Relaxed structures from a DFT study of interstitial O near the interface of Hf0.5Zr0.5O2/SiO2 on Si(001)

They can include metastable forms and reference structures, such as a clean host or a free molecule. Learned potentials proposed many of the starting structures, and made any amorphous part.

A periodic cell (H8Hf34O261Si244Zr32), relaxed in HSE06:
579
Lattice="10.8885 10.8885 0 -10.8885 10.8885 0 1.0861 -0.355 38.0228" pbc="T T T"
O -2.565 8.126 0.214
O -8.032 13.625 0.16
O 2.855 13.625 0.159
O -2.564 19.011 0.216
Si -1.421 9.276 0.264
Si -6.854 14.747 0.29
Si 4.032 14.748 0.289
Si -1.421 20.163 0.266
Si 1.599 1.736 0.422
Si 2.013 7.064 0.378
Si -6.779 9.402 0.43
Si 4.11 9.401 0.431
Si 1.598 12.624 0.422
Si 2.011 17.952 0.378
Si -3.679 6.982 0.5
Si -3.679 17.868 0.502
Si -1.706 3.583 0.619
Si -3.379 12.695 0.582
Si 7.51 12.693 0.581
Si -1.707 14.473 0.621
Si 0.249 8.159 1.547
Si 0.248 19.047 1.548
Si -8.055 10.955 1.626
Si 2.833 10.954 1.625
Si 3.032 5.471 1.72
Si -5.249 8.204 1.746
Si 5.64 8.203 1.748
Si -2.401 10.915 1.717
Si 8.487 10.914 1.717
Si -5.213 13.681 1.664
Si 5.674 13.68 1.66
Si 3.03 16.359 1.72
Si -2.571 5.397 1.803
Si -2.572 16.284 1.808
Si 0.106 2.773 1.856
Si 0.105 13.661 1.856
Si -1.097 6.808 2.996
Si -9.358 9.546 2.998
Si 1.53 9.547 2.998
Si -3.852 9.585 3.045
Si 7.037 9.583 3.047
Si -6.614 12.28 2.982
Si 4.274 12.281 2.98
Si -1.097 17.695 2.998
Si 1.563 4.171 3.067
Si -6.545 6.815 3.123
Si 4.345 6.814 3.127
Si 1.562 15.059 3.068
Si -1.103 1.305 3.191
Si -3.963 4.122 3.152
Si -1.102 12.194 3.192
Si -3.962 15.009 3.161
Si -2.541 2.723 4.428
Si 0.217 5.503 4.437
Si -7.975 8.204 4.383
Si -2.48 8.18 4.366
Si 2.913 8.206 4.382
Si -5.254 10.929 4.383
Si 5.633 10.93 4.381
Si -7.958 13.643 4.376
Si -2.537 13.61 4.436
Si 2.93 13.643 4.376
Si 0.217 16.391 4.441
Si -2.48 19.067 4.369
Si -5.244 5.482 4.527
Si 5.646 5.482 4.536
Si -10.629 10.849 4.491
Si 0.259 10.85 4.493
Si 1.607 1.386 5.781
Si -1.157 4.107 5.76
Si 4.253 4.097 5.8
Si -3.833 6.851 5.791
Si 1.568 6.864 5.776
Si 7.059 6.851 5.801
Si -1.151 9.514 5.79
Si -6.602 9.558 5.755
Si 4.285 9.561 5.755
Si -3.904 12.266 5.779
Si 1.606 12.276 5.783
Si 6.981 12.271 5.773
Si -1.154 14.995 5.77
Si 4.255 14.988 5.794
Si 1.57 17.749 5.778
Si -1.15 20.402 5.791
Si 0.206 2.74 7.117
Si -2.495 5.47 7.146
Si 2.909 5.49 7.128
Si -5.228 8.203 7.128
Si 5.662 8.211 7.129
Si -2.523 10.901 7.111
Si 8.365 10.909 7.102
Si -5.25 13.634 7.136
Si 0.216 13.632 7.128
Si 5.637 13.638 7.133
Si 2.916 16.377 7.129
Si 0.207 8.179 7.162
Si -7.936 10.922 7.153
Si 2.952 10.925 7.155
Si -2.493 16.355 7.16
Si 0.209 19.065 7.161
Si -1.172 1.377 8.471
Si -3.883 4.106 8.479
Si 1.546 4.133 8.467
Si -6.594 6.828 8.487
Si -1.156 6.832 8.524
Si 4.294 6.831 8.48
Si -9.315 9.548 8.493
Si -3.861 9.556 8.49
Si 1.568 9.555 8.496
Si 7.027 9.575 8.484
Si -6.574 12.282 8.515
Si -1.169 12.267 8.472
Si 4.307 12.292 8.517
Si -3.885 14.987 8.492
Si 1.569 15.019 8.479
Si -1.142 17.713 8.532
Si -2.539 2.735 9.839
Si 2.932 2.799 9.808
Si -5.227 5.468 9.845
Si 5.65 5.47 9.849
Si 0.171 10.893 9.837
Si 11.056 10.881 9.827
Si 2.947 13.69 9.842
Si 0.195 5.458 9.862
Si -7.938 8.202 9.857
Si -2.521 8.203 9.881
Si 2.952 8.202 9.851
Si 8.367 8.211 9.858
Si -5.194 10.918 9.855
Si 5.696 10.94 9.853
Si -2.536 13.615 9.851
Si 0.225 16.349 9.871
Si 1.557 1.399 11.066
Si 1.542 12.303 11.095
Si -1.208 4.11 11.19
Si 4.291 4.127 11.226
Si -3.902 6.84 11.216
Si 1.557 6.852 11.188
Si 6.992 6.853 11.196
Si -6.531 9.551 11.196
Si 4.351 9.565 11.181
Si -1.173 14.986 11.176
Si 4.334 15.015 11.249
Si 1.585 17.729 11.217
Si 9.706 9.549 11.267
Si -1.193 9.578 11.273
Si -3.852 12.241 11.264
Si 7.026 12.28 11.267
Si 0.171 2.679 12.424
Si -7.93 10.988 12.394
Si 2.967 10.997 12.401
Si 0.147 13.56 12.486
Si -2.514 16.392 12.519
Si -2.556 5.486 12.573
Si 2.928 5.518 12.573
Si -5.2 8.206 12.637
Si 0.203 8.19 12.574
Si 5.702 8.219 12.629
Si -5.264 13.594 12.579
Si 5.68 13.641 12.65
Si 3 16.434 12.576
Si 0.201 19.056 12.597
Si -2.532 10.912 12.735
Si 8.334 10.895 12.671
Si 1.516 4.064 13.714
Si -9.232 9.617 13.733
Si 1.652 9.626 13.723
Si 1.58 14.964 13.667
Si -3.891 15.011 13.807
Si -1.172 6.843 13.935
Si 4.114 7.064 13.914
Si -6.623 12.217 13.924
Si 4.28 12.229 13.925
Si 9.785 12.241 13.917
Si -6.632 6.947 14.049
Si -1.198 12.349 14.03
Si 7.007 15.035 14.025
Si -1.161 17.681 13.976
Si -3.879 9.514 14.149
Si 7.024 9.538 14.132
Si 0.558 0.207 15.148
Si 2.62 2.545 15.07
Si 0.03 5.207 15.069
Si 2.625 13.436 15.062
Si 0.16 16.087 15.082
Si -2.171 2.988 15.187
Si -7.618 8.802 15.212
Si -5.793 10.423 15.226
Si 5.117 10.441 15.229
Si 0.511 11.135 15.171
Si -5.039 5.788 15.325
Si 3.28 8.837 15.251
Si -2.658 7.877 15.478
Si 8.217 7.897 15.459
Si -2.302 14.322 15.514
O 1.56 1.416 15.586
O 6.842 7.015 15.622
O 1.579 12.293 15.576
O -1.059 4.107 15.666
O -0.741 14.838 15.672
Si -4.315 16.303 15.728
O -3.832 6.79 15.768
H 0.945 16.777 16.134
H 0.817 5.828 16.156
O 3.033 3.346 16.418
O 3.034 14.229 16.418
O -2.964 15.661 16.367
O 8.169 13.101 16.516
O 0.307 21.167 16.549
O 0.318 10.286 16.564
H -5.524 10.859 16.625
H 5.394 10.863 16.631
O -2.74 13.148 16.578
O 2.483 8.687 16.69
O 5.133 16.305 16.739
O 2.483 19.575 16.677
O 5.322 5.253 16.753
O -1.992 8.123 16.968
O -2.02 18.941 16.968
Si 1.276 9.399 17.542
Si 1.277 20.284 17.525
O 6.461 14.43 17.912
Si 2.559 3.418 17.962
O -0.866 5.955 18.01
Si 7.855 13.618 18.017
Si 2.584 14.28 17.97
O -0.794 16.819 18.023
O 1.04 4.018 18.07
Si -3.027 13.59 18.114
O 1.074 14.877 18.123
Si 5.314 15.541 18.142
Si -1.108 7.543 18.212
O 0.33 8.281 18.218
O -4.51 14.255 18.241
Si -5.569 15.471 18.227
Si -1.099 18.396 18.204
O 0.316 19.179 18.203
O -1.684 3.513 18.493
O 2.636 1.943 18.59
O 3.776 4.27 18.638
Si -0.408 4.529 18.649
O 2.665 12.798 18.584
O -1.663 14.376 18.59
O 3.826 15.104 18.639
O -8.928 10.296 18.682
O 1.972 10.278 18.703
Si -0.379 15.394 18.686
O -3.263 12.272 18.986
O 7.479 12.402 18.984
O -4.945 5.563 19.324
O 5.929 5.582 19.348
Si -8.838 11.673 19.534
Si 2.063 11.663 19.543
O -1.859 18.635 19.646
O -1.854 7.787 19.659
O 0.543 1.263 19.918
O 0.553 12.143 19.917
O -4.211 10.053 20.029
O 6.651 10.103 20.003
O -0.183 4.753 20.223
Si -3.316 11.391 20.314
Si 7.52 11.458 20.284
O -0.148 15.652 20.258
O 9.108 11.151 20.493
O -1.739 11.074 20.592
Si -4.514 5.201 20.845
O -7.967 11.502 20.877
O 2.933 11.499 20.886
Si -4.506 16.096 20.86
Si -0.51 1.032 21.093
O -3.068 4.558 21.127
Si -0.474 11.902 21.116
O -3.059 15.459 21.148
Si -1.671 18.886 21.242
Si -1.68 8.011 21.261
Hf 6.011 8.81 21.329
Hf -4.891 8.794 21.357
O -4.527 6.675 21.538
O -5.598 15.058 21.496
O 5.278 15.061 21.486
O 6.367 6.681 21.554
O -0.497 19.847 21.606
O 3.272 5.774 21.731
O -0.505 8.952 21.663
O -3.816 12.1 21.669
O 7.054 12.133 21.665
O 3.26 16.662 21.731
Zr -1.164 4.48 21.849
O -0.854 2.42 21.926
O -6.745 8.249 21.947
O 4.168 8.248 21.947
O -0.836 13.292 21.94
Zr -1.154 15.362 21.859
O 7.874 8.58 22.049
O -1.559 6.597 22.099
O -3.025 8.574 22.079
O -1.542 17.491 22.113
O 2.858 3.166 22.214
O 1.577 7.707 22.208
O 2.848 14.055 22.216
O 1.555 18.585 22.216
Si 3.901 4.38 22.255
Si 3.891 15.268 22.251
O 0.141 0.289 22.38
Si 3.041 7.2 22.435
O 0.227 11.185 22.391
Si 3.022 18.086 22.438
O -5.468 10.27 22.628
O 5.462 10.254 22.627
Hf -7.752 11.946 22.791
Hf 3.123 11.949 22.803
O 0.4 4.801 23.192
Zr 0.719 9.238 23.181
O 0.401 15.689 23.207
Zr 0.695 20.128 23.165
O -8.3 9.987 23.314
O 2.62 9.981 23.324
Zr -3.296 6.648 23.379
Zr -3.293 17.535 23.377
Hf -4.302 11.754 23.565
Hf 6.586 11.762 23.564
O -6.003 12.82 23.606
O 4.876 12.812 23.606
O 1.594 1.832 23.763
O 1.606 12.733 23.801
O 3.852 4.6 23.911
O -4.417 5.029 23.88
O 3.851 15.491 23.908
O -4.413 15.916 23.884
Hf -0.448 1.563 23.987
O -2.027 4.887 23.984
Hf -0.437 12.453 23.998
O -2.468 12.878 24.047
O 8.413 12.879 24.043
O -2.026 15.778 23.99
O 3.361 7.213 24.105
O -5.008 7.624 24.099
O 5.892 7.619 24.12
O 3.348 18.105 24.108
Hf 1.851 3.838 24.227
Zr -6.449 9.217 24.181
Zr 4.461 9.21 24.181
Hf 1.853 14.737 24.244
O 0.594 7.839 24.733
O 0.587 18.735 24.73
Zr -0.453 6.033 24.793
O -2.155 7.456 24.842
O -0.25 10.647 24.801
O 10.634 10.65 24.8
Zr -0.457 16.929 24.794
O -2.158 18.349 24.844
O -4.644 10.174 24.943
O 6.244 10.182 24.95
Hf 5.043 16.826 25.048
Hf 5.048 5.933 25.052
O -7.174 11.218 25.132
O 3.714 11.226 25.146
Zr -3.372 14.515 25.08
Zr 7.511 14.519 25.079
O 0.118 3.078 25.312
O 0.115 13.967 25.325
O 1.394 5.488 25.507
O 1.389 16.384 25.517
O -4.313 12.588 25.565
O 6.571 12.596 25.564
Zr -6.349 13.095 25.763
Zr 4.536 13.094 25.772
O 2.708 3.018 25.953
O 2.711 13.918 25.971
O -5.297 14.918 25.995
O 5.589 14.926 25.993
Hf 2.161 7.325 26.079
O -7.182 8.782 26.092
O 3.71 8.779 26.089
Hf 2.155 18.22 26.079
O -4.181 6.285 26.382
O 6.709 6.279 26.39
O 3.768 6.049 26.58
O -2.258 9.761 26.589
O 8.63 9.763 26.593
O 3.766 16.943 26.578
O -1.092 6.006 26.668
O -1.096 16.896 26.671
Hf -2.577 7.589 26.847
Hf 8.309 7.589 26.849
Hf 10.54 10.453 26.847
Zr -4.051 10.647 26.812
Zr 6.836 10.648 26.819
O 1.468 0.789 26.931
O 1.279 9.13 26.943
Hf -0.347 10.448 26.85
O 1.469 11.675 26.935
O 1.275 20.021 26.943
O -2.897 3.76 26.976
Zr -7.859 10.483 26.979
Zr 3.031 10.479 26.979
O -2.897 14.645 26.979
O -0.944 1.479 27.126
O -0.944 12.362 27.13
Hf 0.934 2.727 27.218
Hf 0.935 13.613 27.228
O -6.178 11.801 27.402
O 4.716 11.799 27.408
O -4.358 8.816 27.63
O 6.53 8.815 27.632
Zr -4.387 4.936 27.954
Zr -4.384 15.822 27.96
O 1.905 6.883 28.118
O -0.918 7.927 28.109
O 1.905 17.776 28.12
O -0.921 18.814 28.113
O -3.614 12.04 28.236
O 7.277 12.044 28.236
O -0.494 3.93 28.27
O -0.497 14.816 28.274
O 2.25 3.771 28.397
O 2.245 14.666 28.405
Hf -2.01 13.402 28.462
Hf 8.88 13.406 28.461
O -5.974 14.569 28.531
O 4.914 14.568 28.525
Zr 3.364 5.479 28.57
O -2.859 6.183 28.608
Zr 3.362 16.371 28.569
O -2.86 17.069 28.615
Hf -0.926 5.872 28.826
Hf -0.928 16.758 28.828
O -5.677 6.415 28.92
O 5.211 6.414 28.923
O -0.268 10.336 28.939
O 10.617 10.339 28.938
O -8.115 9.713 28.96
O 2.776 9.709 28.963
Zr 0.828 8.52 29.059
Zr 0.824 19.41 29.059
Zr -5.281 12.784 29.267
Zr 5.609 12.786 29.267
O 0.915 1.873 29.443
O 0.918 12.76 29.445
Hf -5.106 8.344 29.464
Hf 5.782 8.342 29.466
O -3.589 14.357 29.485
O 7.299 14.361 29.483
O -5.48 10.473 29.703
O 5.411 10.473 29.706
O -7.148 12.397 29.968
O 3.742 12.398 29.969
O 0.184 6.94 30.2
O 0.184 17.828 30.201
Hf 2.358 2.966 30.285
O -1.633 12.763 30.348
O 9.254 12.766 30.346
Hf 2.36 13.855 30.289
O 2.901 5.098 30.454
O -3.502 8.224 30.462
O 7.387 8.222 30.464
O 2.909 15.988 30.456
Hf -7.271 10.37 30.596
Hf 3.621 10.37 30.597
Zr -0.001 11.379 30.664
Zr 10.885 11.381 30.662
O -1.335 4.664 30.829
O -1.336 15.552 30.831
O -6.457 8.488 30.98
O 4.432 8.488 30.983
O 0.897 9.364 30.974
O 0.895 20.254 30.973
O -5.039 13.398 31.332
O 5.848 13.402 31.332
Zr -2.966 14.141 31.489
Zr 7.922 14.143 31.488
O 1.973 0.858 31.683
O 1.061 3.69 31.738
O 1.974 11.747 31.684
O 1.062 14.582 31.737
Si -0.301 4.504 32.047
Si -3.164 8.425 32.025
Si 7.724 8.425 32.026
Si -0.301 15.394 32.049
O 3.508 3.381 32.149
O -3.8 4.952 32.175
Hf 0.282 7.867 32.227
O 3.506 14.269 32.153
O -3.801 15.838 32.177
Hf 0.282 18.756 32.227
O 2.411 7.217 32.343
O -1.705 7.866 32.283
O 2.411 18.108 32.343
O -1.705 18.755 32.285
O -3.408 9.971 32.402
O 7.479 9.971 32.403
O -0.999 11.014 32.379
O 9.887 11.015 32.377
Zr 2.521 5.188 32.556
Si -6.055 13.493 32.603
Si 4.834 13.493 32.604
Zr 2.521 16.078 32.556
O 0.352 5.819 32.704
O -3.072 12.611 32.724
O 7.814 12.612 32.721
O 0.351 16.709 32.705
O -7.661 9.849 32.776
O 3.228 9.849 32.777
O -4.363 7.614 32.854
O 6.525 7.612 32.855
Hf -6.814 7.965 33.037
Hf 4.074 7.964 33.038
Si -2.471 11.152 33.021
Si 8.416 11.152 33.019
O -6.619 12.014 32.984
O 4.271 12.013 32.984
O 4.755 5.971 33.051
Si -8.128 11.371 33.075
Si 2.761 11.37 33.076
O 4.755 16.86 33.051
O -1.1 3.603 33.169
Si -4.489 5.965 33.192
Si 6.4 5.964 33.193
O -1.098 14.491 33.17
O -5.455 14.211 33.938
O 5.434 14.211 33.939
O 0.31 8.722 34.018
O 0.308 19.612 34.018
O 1.937 0.79 34.394
O 1.938 11.678 34.395
O 2.45 5.241 34.511
O 2.451 16.13 34.511
O -3.68 5.857 34.603
O -2.627 10.971 34.642
O 8.261 10.973 34.64
O -3.68 16.744 34.604
Si -0.887 3.447 34.825
Si -0.886 14.335 34.826
O 3.431 7.652 34.901
O 3.431 18.542 34.901
O 0.635 2.889 35.175
O 0.635 13.777 35.176
O -1.61 7.471 35.341
O -2.078 13.403 35.348
O 8.81 13.404 35.348
O -1.611 18.358 35.342
O 3.493 2.542 35.426
O -1.243 4.916 35.385
O 3.494 13.43 35.425
O -1.242 15.804 35.386
Si 1.967 1.953 35.532
Si 2.463 6.495 35.531
Si -0.121 8.154 35.453
Si 1.967 12.842 35.533
Si -5.772 13.693 35.465
Si 5.117 13.694 35.466
Si 2.463 17.385 35.53
Si -0.122 19.042 35.453
Si -2.386 6.07 35.57
O -4.677 12.478 35.611
O 6.212 12.479 35.612
Si -2.386 16.957 35.572
Si -3.067 12.149 35.654
Si 7.821 12.149 35.653
O 0.957 7.012 35.828
O 0.957 17.901 35.827
O -0.077 9.237 36.693
O -5.449 14.698 36.71
O 5.439 14.699 36.71
O -0.078 20.125 36.694
O 1.884 1.262 36.995
O 2.891 5.926 36.992
O 1.883 12.149 36.995
O 2.891 16.816 36.991
O -3.01 6.013 37.067
O -3.01 16.9 37.069
H -5.051 9.621 37.241
H 5.841 9.62 37.243
O -2.732 11.7 37.158
O 8.159 11.699 37.156
H -0.143 3.649 37.311
H -0.144 14.542 37.313
O -6.781 7.919 37.985
O 4.109 7.919 37.983
